Compound & Space group & Functional & Remark & Magnetic moment per atom [μ_B/atom] \\
\hline
Lu3SeSF5 & R3m, #160 & DFT (r2SCAN) & - & 0.00 \\
Sr2HfGeO6 & Fm-3m & DFT (r2SCAN) & - & 0.00 \\
MnF4 & I41/a & r²SCAN+U & the magnetic order is undecided & 0.00 \\
Fr2HfCl6 & I4/mmm, #139 & HSEsol & - & 0.00 \\
Th2Ru3Ir3B4 & P6/mmm, #191 & DFT (r2SCAN) & the magnetic order is undecided & 0.00 \\
Rb2SnAs2 & Ibam & hybrid DFT (HSE06) & - & 0.00 \\
LiCu3BrCl3 & R3m, #160 & r²SCAN+rVV10 & - & 0.00 \\
Ag2PbO2 & C2/c, #15 & DFT (r2SCAN) & - & 0.00 \\
NaSi6 & Cmcm & DFT (r2SCAN) & - & 0.00 \\
Ba5I8Cl2 & C2/m, #12 & DFT (PBE) & - & 0.00 \\
Y3Ge3Si2 & P-62m, #189 & DFT (r2SCAN) & - & 0.00 \\
CeMg7NiIn & Immm, #71 & DFT (r2SCAN) & - & 0.10 \\
ZnMn2(BO3)2 & P2_12_12, #18 & DFT (r2SCAN) & - & 0.00 \\
KNbCl3 & P6_3/mmc, #194 & DFT (r2SCAN) & - & 0.00 \\
ThI2Cl2 & C2/m & r²SCAN+rVV10 & - & 0.00 \\
C2N4TeS & P2_1/m, #11 & r²SCAN+D4 & - & 0.00 \\